Calculated properties

Co (P63/mmc), in shear on (0001) along [2-1-10], other stresses relaxed | RPBE | true shear stress at a shear strain of 1.4% 1.27 GPa | true shear stress at a shear strain of 3.5% 3.09 GPa | true shear stress at a shear strain of 7% 5.65 GPa | true shear stress at a shear strain of 10.5% 7.30 GPa
Ru (P63/mmc), in shear on (0001) along [2-1-10], other stresses relaxed | DFT-r2SCAN (remark: past the first instability in r2SCAN) | true shear stress at a shear strain of 21% 16.8 GPa
cubic MgAl2O4 (Fd-3m), spinel structure, sheared along [1-10] on (111), with the other stress components free to relax | DFT-PBEsol | true shear stress at a shear strain of 21% 10.5 GPa | true shear stress at a shear strain of 24.5% 11.4 GPa
Ge (Fd-3m), periodically ordered alloy containing 1 Si_Ge per 16 Ge lattice sites, F-43m Ge15Si cell, zero net charge, (111)[11-2] shear deformation with all other strains free to relax | RPBE | true shear stress at a shear strain of 1.4% 0.53 GPa | true shear stress at a shear strain of 3.5% 1.28 GPa | true shear stress at a shear strain of 7% 2.40 GPa | true shear stress at a shear strain of 10.5% 3.36 GPa | true shear stress at a shear strain of 14% 4.13 GPa | true shear stress at a shear strain of 17.5% 4.69 GPa
cubic GaSb (F-43m), shear plane (110), shear direction [1-10], remaining stresses zero | DFT-PBEsol | true shear stress at a shear strain of 1.4% 0.31 GPa | true shear stress at a shear strain of 3.5% 0.77 GPa | true shear stress at a shear strain of 7% 1.50 GPa | true shear stress at a shear strain of 10.5% 2.18 GPa | true shear stress at a shear strain of 14% 2.75 GPa | true shear stress at a shear strain of 17.5% 3.19 GPa
tetragonal W5Si3 (I4/mcm), W5Si3 prototype, fully relaxed shear in the (110)[1-11] slip system | DFT-r2SCAN | true shear stress at a shear strain of 1.4% 2.02 GPa | true shear stress at a shear strain of 3.5% 5.00 GPa | true shear stress at a shear strain of 7% 9.69 GPa | true shear stress at a shear strain of 10.5% 13.6 GPa | true shear stress at a shear strain of 14% 16.3 GPa | true shear stress at a shear strain of 17.5% 17.7 GPa
cubic ScN (Fm-3m), shear plane (111), shear direction [11-2], remaining stresses zero | RPBE | true shear stress at a shear strain of 1.4% 1.92 GPa | true shear stress at a shear strain of 3.5% 4.86 GPa | true shear stress at a shear strain of 7% 9.78 GPa
cubic NaCl (Fm-3m), shear plane (110), shear direction [1-10], remaining stresses zero | DFT-PBEsol (remark: past the first instability in r2SCAN) | true shear stress at a shear strain of 17.5% 2.58 GPa | true shear stress at a shear strain of 18.4% 2.62 GPa | true shear stress at a shear strain of 19.2% 2.64 GPa | true shear stress at a shear strain of 20.1% 2.66 GPa | true shear stress at a shear strain of 21% 2.68 GPa | true shear stress at a shear strain of 24.5% 2.65 GPa
ZrO2 (P21/c), baddeleyite structure, axes a < b < c, β = 99°, in shear on (110) along [001], other stresses relaxed | DFT-PBEsol | true shear stress at a shear strain of 1.4% 1.09 GPa | true shear stress at a shear strain of 3.5% 2.73 GPa | true shear stress at a shear strain of 7% 5.44 GPa | true shear stress at a shear strain of 10.5% 8.04 GPa | true shear stress at a shear strain of 12.2% 9.22 GPa | true shear stress at a shear strain of 14% 10.3 GPa
orthorhombic ZrSi2 (Cmcm), C49, cell axes c < a < b, shear loading in the (010)[100] system with the other stress components held at zero | DFT-PBEsol | true shear stress at a shear strain of 1.4% 1.67 GPa | true shear stress at a shear strain of 3.5% 4.13 GPa | true shear stress at a shear strain of 7% 7.98 GPa | true shear stress at a shear strain of 10.5% 11.3 GPa | true shear stress at a shear strain of 14% 13.9 GPa | true shear stress at a shear strain of 17.5% 15.7 GPa
hexagonal TiSi2 (P6222), C40-type structure, fully relaxed shear deformation in the (0001)[-12-10] system | DFT-r2SCAN (remark: past the first instability in r2SCAN) | true shear stress at a shear strain of 27% 17.5 GPa | true shear stress at a shear strain of 28% 17.4 GPa | true shear stress at a shear strain of 28.9% 17.2 GPa | true shear stress at a shear strain of 29.8% 16.7 GPa | true shear stress at a shear strain of 31.5% 15.9 GPa
cubic Fe (Im-3m), shear plane (123), shear direction [11-1], remaining stresses zero | DFT-PBEsol (remark: functionals differ widely for this metal) | true shear stress at a shear strain of 19.5% 11.7 GPa | true shear stress at a shear strain of 21% 11.6 GPa | true shear stress at a shear strain of 21.9% 11.5 GPa | true shear stress at a shear strain of 22.8% 11.1 GPa | true shear stress at a shear strain of 24.5% 9.67 GPa